Calculated properties

B4TeSe3S4 [P1, no. 1]; PET-MAD-S 1.6+D3(BJ) (machine-learned potential) (remark: doubtful: the cell and its end members may not have kept one structure); energy of mixing from BSeS and BTeS in the P-1 structure 3.879 meV/atom